Calculated properties

Compound & Symmetry & Case & Method & Remark & Result & experiment \\
\hline
Ag₂HgI₂ & C2/m & - & G0W0@r2SCAN (with r2SCAN's spin-orbit coupling added) & - & calculated G0W0+SOC direct band gap 1.81 eV; calculated ΔE_g (direct minus fundamental, SOC-corrected G0W0) 0.12 eV & - \\
Li₂Sn(OH)₆ & P2₁/c & - & HSE & - & heat of formation -1.43 eV atom⁻¹ & - \\
YPd₂Cu₂Ag & Imm2 & (101) surface plane & RPBE & - & CO adsorption energy using the revised PBE functional of Hammer, Hansen and Nørskov -0.85 eV & - \\
MgCdSe₂ & P4̄m2 & temperature: 300, carriers: electrons, doping: 19 & r²SCAN & - & ratio of the maximum n-type power factor along the best axis to the worst-axis power factor at the same carrier concentration (AMSET, 300 K) 1.1; maximum figure of merit zT under electron doping at 300 K using an assumed lattice thermal conductivity 0.13; electron deformation potential 3.3 eV; electronic dielectric constant supplied to AMSET 5.2 & - \\
Mg₄CuIn₃ & P4/mmm & (103) surface plane & r²SCAN & - & γ_surf 0.64 J/m2 & - \\
keithconnite (Pd₂₀Te₇) & - & - & RPBE & - & ΔE_H (RPBE) -0.41 eV; OOH adsorption energy using the revised PBE functional of Hammer, Hansen and Nørskov 3.912 eV; E_ads(H) − E_ads(OOH) (RPBE) -4.32 eV & - \\
SrInBi2 & P4/nmm & - & r2SCAN+rVV10 & - & cell volume per atom 31.8 Å3/atom & - \\
SrPt₇(SO₄)₈ & P1̄ & - & HSE & - & cell volume per atom 15.5 Å3/atom & - \\
K₃GdBr₆ & C2 & - & r2SCAN+rVV10 & the magnetic order is undecided & largest site-resolved magnetic moment 6.97 Bohr magnetons; net magnetization 0.21 T; E(lowest non-FM order) − E(FM) 0.0 meV per magnetic atom & - \\
CsLa3O5 & Pnma & - & r²SCAN & - & cell volume per atom 21.3 Å3/atom & - \\
Sc₄C₃ & I4̄3d & - & HSE & - & calculated minimum direct energy gap 1.01 eV & - \\
Co3Ir7 & C2/m & - & r²SCAN & - & modulus of rigidity (G) 173 GPa; elastic modulus 435 GPa & - \\
Zn₅Te₄Se & P3m1 & - & r2SCAN+rVV10 & - & magnetization M 0.00 μB/atom & - \\
TiTaRe2 & Fm-3m & - & r2SCAN+rVV10 & - & density 16.13 g/cc; cohesive energy (E_coh) 7.82 eV atom⁻¹; DOS at E_F 0.486 per eV per atom & - \\
Mn₁₂Ge₅ & I4/m & - & r²SCAN & - & heat of formation -0.13 eV atom⁻¹ & - \\
Hg₂ZnTe₃ & Cc & Se interstitial & r2SCAN+rVV10 & - & interstitial selenium binding energy -1.06 eV; excess volume of the cell with one added Se atom over the pristine cell 26.5 Å^3; change in total magnetic moment of the cell on adding one Se atom 0.00 Bohr magnetons & - \\
Th₂Ru₁₂P₇ & P6̄ & He interstitial & r²SCAN & in a cell of 42 atoms & interstitial helium binding energy -3.23 eV; excess volume of the cell with one added He atom over the pristine cell 5.3 Å^3 & - \\
CaZn₂As₂ & P3̄m1 & - & HSE & - & calculated minimum direct energy gap 1.29 eV & - \\
scheelite SrWO₄ & - & - & HSE & - & calculated minimum direct energy gap 6.18 eV; density 6.27 g/cc; E_hull (compound itself excluded from the hull) -134 meV atom⁻¹ & density 6.354 g/cm³ (scheelite) \\
Li2FeSiO4 & Pmn21 & - & HSE & - & heat of formation -2.39 eV atom⁻¹ & - \\
Y₄SiN₃ & P6₃/mmc & - & r²SCAN & - & modulus of rigidity (G) 93 GPa; elastic modulus 227 GPa & - \\
CdIn₄Sb₄Se & R3m & Br interstitial & r2SCAN+rVV10, against HSE06's band edges & - & E_C − E_D 0.20 eV; acceptor transition level relative to the valence band maximum 0.12 eV; energy separation between the deepest defect level and the nearest band edge 0.12 eV & - \\
Pd2AuHg & Fm-3m & - & r²SCAN & - & density 15.03 g/cc; E_hull (compound itself excluded from the hull) -14 meV atom⁻¹; cohesive energy (E_coh) 3.23 eV atom⁻¹; DOS at E_F 0.30 per eV per atom & - \\
VAl & Cmmm & - & r²SCAN & - & cell volume per atom 14.5 Å3/atom & - \\
Lu₂Ir₅B₄ & Fmmm & (130) surface plane & r²SCAN & - & E_vac − E_F 4.09 eV & - \\
SrAgP & P63/mmc & - & r²SCAN & - & heat of formation -0.89 eV atom⁻¹ & - \\
CaYCu & Cmcm & - & HSE & - & calculated bandgap energy 0.00 eV & - \\
Co4Rh & P21/m & (21-1) surface & r²SCAN & - & E_vac − E_F 4.74 eV & - \\
AgCuCdSiS4 & I-4 & - & r²SCAN & - & modulus of rigidity (G) 23 GPa; elastic modulus 63 GPa & - \\
alpha-GeSe & - & - & vdW-DF-cx & - & magnetization M 0.00 μB/atom & - \\
PrMnO₄ & I4₁/amd & (100) surface plane & the study of adsorption in HSE06+D4 (starting from r2SCAN's structures) & - & energy of adsorption of OH from the D4-corrected HSE06 hybrid functional 1.985 eV & - \\
K₃DyAs₂S₈ & C2/c & - & HSE & 4f levels left out & calculated minimum direct energy gap 2.88 eV; calculated E_g^SOC 2.77 eV & - \\